Calculated properties

cubic Y2O3, N_O–H_i center, charge +1, spin 1/2, about C1 symmetry, nucleus: N with 1 H at 1.04 Å and 4 Y at 2.40 to 2.60 Å, part of the defect and with the most spin | DD-PBE0 on HSE06 geometries (remark: this charge is never the stable one) | isotropic ¹⁴N hyperfine coupling a: 20.4 MHz | axial ¹⁴N hyperfine coupling b (A∥ = a + 2b): 37.0 MHz | net spin on the atom (in its Voronoi cell): 0.744 electrons
reconstructed bare m-HfO2 (001), with O swapped for 2 F at 2.8 nm⁻², recoil ejection of HfF2 from the surface, kick along the outward normal to the group HfF2 as a whole with ligands that it shared with its neighbours, which has 4 Hf-O and 2 F-Hf bonds to the surface and whose Hf lies 1.21 Å below the highest atom, 1.06 nm² cell at 0 K, one trajectory after a recoil of 21.6 eV, the departing fragment being the kicked atoms with any ligands that hung on them, less any that have broken away | r2SCAN molecular dynamics | rise of the departing fragment (at 13.4 fs): 0.57 Å | rise of the departing fragment (at 24.27 fs): 1.01 Å | rise of the departing fragment (at 38.31 fs): 1.51 Å | rise of the departing fragment (at 55.64 fs): 2.07 Å | rise of the departing fragment (at 73.23 fs): 2.56 Å | rise of the departing fragment (at 92.89 fs): 3.05 Å
Pd2Si (P-62m), migration of the Sb interstitial | PBEsol on r2SCAN geometries (remark: not checked against measurements; a lower, disordered structure isn't counted) | migration barrier (along [001]): 3.40 eV | upper bound on the migration barrier (in all three dimensions): 3.87 eV | solution energy at the highest saddle (against bulk Sb): 4.62 eV
aqueous cleavage of the Si-O bond of Si(OSiH3)2(O⁻)-OSiH3 (a cluster model of SiO2 in an alkali) by acid hydrolysis with H3O⁺, 3 further explicit waters, etchant at 1 mol/L, associative path | r2SCAN-D4/SMD//B3LYP-D4 (remark: this method missed its lab check; in ωB97M-V/SMD it lies below a neighboring minimum, so is no barrier from that side) | Gibbs energy of the first transition state relative to the separated reactants (Si-O forms, 25 °C): -11.9 kJ/mol | Gibbs energy of the second transition state relative to the separated reactants (H transfer, 25 °C): -0.4 kJ/mol | Gibbs energy of the third transition state relative to the separated reactants (H transfer, 25 °C): -0.9 kJ/mol